Simulation summary

formula  space group  case  functional  result
C15 LaRu₂(110) surface  Fd3̄m, #227  -  GGA-PBE  work function Φ 3.24 eV
F₆MgRbSc  F4̄3m, #216  -  r²SCAN  crystal density 3.39 g/cc; formation energy with respect to competing phases 28 meV per atom; cohesive energy (E_coh) 5.15 eV atom⁻¹
double perovskite strontium aluminum niobate  -  gap: HSE06, wavelength: 589, thickness: 500  an independent-particle absorption spectrum (r²SCAN, shifted to HSE06's gap)  calculated blueshift of the optical absorption onset from the electronic band gap 0.23 eV; refractive index at 589 nm 2.09; birefringence (λ = 589 nm) 0.000
BeRh₂Si  Fm3̄m, #225  -  r²SCAN  magnetization M 0.00 μB/atom
NV⁻ in diamond with back Si  -  -  r²SCAN hyperfine tensor  dipolar coupling constant b for ¹³C on site C1 25.8 MHz
Ni₂Si₂Th(101) surface  I4/mmm, #139  spin polarization neglected  GGA-PBE  work function Φ 4.68 eV
F₇Nb₃  P6̄, #174  -  r²SCAN  volume 15.0 A^3/atom
Y₂O₃ with a vacant four-coordinated site next to niobium and magnesium under Δμ(O) = −4 eV conditions  -  -  VASP (PBEsol, Makov-Payne)  thermal ionisation energy of the first trapped electron 2.11 eV; U_eff 0.530 eV; Eb 0.848 eV
AgMg₂Pd  P4/mmm, #123  -  r²SCAN+rVV10  crystal density 6.55 g/cc; formation energy with respect to competing phases 1 meV per atom; cohesive energy (E_coh) 3.26 eV atom⁻¹; density of states at the Fermi level 0.32 per eV per atom
PtSr  Cmcm, #63  -  GGA-PBE  magnetization M 0.00 μB/atom
As₄P₂PbPt₄(001) surface  Cc, #9  -  RPBE  Ead of C using RPBE 3.62 eV; CH₃ adsorption energy (RPBE) 0.20 eV; RPBE adsorption energy of C relative to that of CH₃ 3.42 eV
PbPd₉Tl₂  I4mm, #107  -  r²SCAN  magnetization M 0.00 μB/atom